r2SCAN+rVV10 shifted to the HSE06 gap gives C8H6CuN3 (space group No. 14) a static index of refraction (electronic only) of 2.04, a high-frequency dielectric constant of 4.16, a refractive index at 589 nm of 2.22, a Δn(λ → ∞) of 0.118, a birefringence at 589 nm of 0.133 and an optical absorption edge at 1 μm⁻¹ (direct transitions only) of 2.63 eV. r²SCAN gives LuRuH4 (space group No. 40) a formation enthalpy of -0.51 eV/atom. r²SCAN predicts that BaCr2P2 (space group I4/mmm) has an unscreened Drude plasma energy of 3.11 eV, a lowest unscreened intraband plasma energy over electric-field directions of 1.64 eV, a solar energy absorption of an opaque layer of 60 %, a T_vis of a 10 nm film of 45 % and an average imaginary part of the interband relative permittivity (800–2500 nm) of 16. r2SCAN+rVV10 predicts that CsK2OI (space group No. 123) has a nearest-neighbour bond length d(K–O) of 2.68 Å, a nearest-neighbour bond length d(Cs–O) of 2.87 Å and a nearest-neighbour bond length d(Cs–I) of 3.78 Å. HSE predicts that Rb2Rh3S4 (space group No. 69) has a calculated bandgap of 1.24 eV. r²SCAN gives Li8Cu5O10 (space group Cm) a mean atomic volume of 9.7 A^3/atom. r²SCAN predicts that CoPd5Te (space group P4/mmm) has a Fermi-level density of states g(EF) in the presence of SOC of 0.34 per eV per atom. r²SCAN gives YMnGa (space group Pnma) a nearest-neighbour bond length d(Mn–Ga) of 2.61 Å and a nearest-neighbour bond length d(Y–Ga) of 3.06 Å. r²SCAN predicts that La2Co3PdAs4 (space group No. 115) has a nearest-neighbour bond length d(Co–As) of 2.36 Å, a nearest-neighbour bond length d(Pd–As) of 2.56 Å and a nearest-neighbour bond length d(La–As) of 3.16 Å. r²SCAN predicts that La2Rh4P3 (space group No. 119) has an interband ε2 at 0.5 eV of 28, an interband ε2 at 0.75 eV of 41, an interband ε2 at 1 eV of 39, an interband ε2 at 1.25 eV of 30, an interband ε2 at 1.5 eV of 19 and an interband ε2 at 2 eV of 16. r²SCAN gives MgZn3Ga (space group No. 11) a ρλ along the worst axis of 19.6 ×10⁻¹⁶ Ω m². r²SCAN gives Fe2WSi (space group No. 123) a nearest-neighbour bond length d(Fe–Si) of 2.45 Å and a nearest-neighbour bond length d(Fe–W) of 2.60 Å.